| crystal | space group | system | method | result | lab value |
|---|---|---|---|---|---|
| CeNiSi | P6_3/mmc, hexagonal | - | PET-OMat-S (machine-learned potential) | Hill shear modulus 31.89 GPa; modulus of elasticity (Hill average) 86.37 GPa; elastic constant C11 155.9 GPa; elastic constant C12 100.5 GPa; elastic constant C13 70.82 GPa; elastic constant C33 115.4 GPa | - |
| Y2Ni3MnGe4 | P-4m2, tetragonal | - | DFT (r2SCAN) | average volume per atom 16.3 Å^3/atom | - |
| Fe5Co2Pd | R3m, rhombohedral | - | HISS | computed Eg 0.00 eV | - |
| CuBiO2 | P2_1/m, monoclinic | - | DFT-PBEsol | computed minimum direct energy gap 1.181 eV | - |
| cubic cadmium sulfide | F-43m, cubic | +1% uniaxial deformation along [110] | DFT (r2SCAN) | average electron effective mass 0.15 m_e | unstrained CdS (P63mc): electron mass 0.2 m_e (300 K) |
| C5H9NO6S | P-1, triclinic | +3% strain along the [001] axis, no transverse cell relaxation | rVV10 | elastic strain energy 1.061 meV atom⁻¹; uniaxial stress (+ tensile, − compressive) 1.156 GPa | - |
| Ti5Al2C3 | R-3m, rhombohedral | biaxial ε∥ = -2%, (11-20) plane | DFT (r2SCAN) | computed Eg 0.00 eV | - |
| TaAsTe | Immm | - | hybrid DFT (HSE06) | ΔHf -0.45 eV/atom | - |
| Y2S2Se | Immm | - | DFT (r2SCAN) | average volume per atom 27.6 Å^3/atom | - |
| La4ZnCd2HgSi4 | C2, monoclinic | - | PET-OMAD-S (machine-learned potential) | average volume per atom 23.4 Å^3/atom | - |
| AuCuZn2 | Pmmn, orthorhombic | biaxial ε∥ = -1.6%, (001) plane | DFT (r2SCAN) | length of lattice vector a 4.336 Å; b-axis lattice constant 5.486 Å; cell length c 4.715 Å; mass density 11.59 g/cc; mean NN distance 2.647 Å; minimum distance from Zn to its nearest neighbors 2.636 Å | - |
| CsNaTlPO4 | I-4, tetragonal | - | WC | average electron effective mass 1.88 m_e | - |